## beta1-trinickel silicide, Cd replacing Si (Cd_Si), 1/8 substitution
DFT-r2SCAN results
substitution energy: 2.77 eV

## IrSn [P-3m1], Lu replacing Ir (Lu_Ir), 1/18 substitution
HSE12 results
density of states within about 0.4 eV of the Fermi level: 0.295 states/eV per atom

## ordered HfSe0.5S0.5Te [C2/m]
PET-MAD-S 1.6 (machine-learned potential) results
remark: doubtful: it includes the strain energy of another functional's geometry
energy of mixing from HfSTe and HfSeTe in the P2/m structure: 2.392 meV/atom

## Sc2AsS(10-10) surface [R-3m], 10.8 Å thick film
DFT (LDA) results
work function: 3.99 eV

## CoO8Cl2, Se substituting for Cl in a sheet, 1 in 6
DFT-PBEsol results
remark: doubtful
work function: 7.15 eV

## LaRhSi2 [C2/c], Ba replacing La (Ba_La), 1/8 substitution
r²SCAN+SOC results
density of states within about 0.4 eV of the Fermi level: 0.511 states/eV per atom

## anti-ReO3-type trisodium nitride, O replacing N (O_N), 1/8 substitution
DFT-HSE06 results
remark: doubtful: it includes the strain energy of another functional's geometry
substitution energy: -4.80 eV

## SrTeO4 (strontium tellurate) [P2/c], (010)-oriented surface, 12.1 Å thick film
DFT-PBEsol results
electron affinity: 3.84 eV

## chalcopyrite CuAlSe$_{2}$ [I$\bar{4}$2d, #122], Al-site Bi, 1 of 8 replaced
evGW0@r²SCAN results
calculated widest gap near the Fermi level: 1.738 eV
calculated gap between filled and empty levels: 1.738 eV
experiment: undoped CuAlSe2 (I-42d): band gap 2.6 eV

## SrLa4Te5 [I4/mmm], neutral Te vacancy (next to 2 La and 4 Sr), 30-atom cell, from the pure elements
DFT-r2SCAN results
formation energy: 4.48 eV

## Ba2SrS3 [P-3m1]
DFT-HSE06 results
volume: 31.0 Å³/atom

## Ba2ZnO3 [C2/c]
DFT-PBEsol results
formation energy: -2.33 eV/atom